Simulation summary

According to r2SCAN meta-GGA, LaBiScO2 (Cmcm, no. 63) has an unscreened free-carrier plasma energy ħω_p of 4.49 eV, a lowest unscreened intraband plasma energy over electric-field directions of 0.27 eV, a lowest plasmon energy of 1.95 eV, a spectral width of the transmission window above the plasmon of 0.00 eV, a fraction of incident sunlight absorbed by an opaque specimen of 53 % and a luminous transmittance T_lum for a 10 nm thin film of 75 %. According to r2SCAN meta-GGA, ZrCoNiAl (F-43m, no. 216) has an unscreened free-carrier plasma energy ħω_p of 3.25 eV, a lowest plasmon energy of 15.89 eV, a fraction of incident sunlight absorbed by an opaque specimen of 52 %, a luminous transmittance T_lum for a 10 nm thin film of 22 % and a mean interband ε″ (800–2500 nm) of 15. At the r2SCAN meta-GGA level, CaMgZn2Ga2 (P-3m1) shows an unscreened free-carrier plasma energy ħω_p of 5.25 eV, a lowest plasmon energy of 13.02 eV, a fraction of incident sunlight absorbed by an opaque specimen of 37 %, a luminous transmittance T_lum for a 10 nm thin film of 15 %, an energy width ΔE of the hyperbolic window of 0.00 eV and a mean interband ε″ (800–2500 nm) of 28. According to r2SCAN meta-GGA, Sr2Pd4Bi3 (Cmce, no. 64) has an unscreened free-carrier plasma energy ħω_p of 3.05 eV, a lowest unscreened intraband plasma energy over electric-field directions of 2.92 eV, a lowest plasmon energy of 11.39 eV, a LSPR quality factor −ε′/ε″ (λ = 633 nm) of 0.23, a fraction of incident sunlight absorbed by an opaque specimen of 44 % and a luminous transmittance T_lum for a 10 nm thin film of 37 %.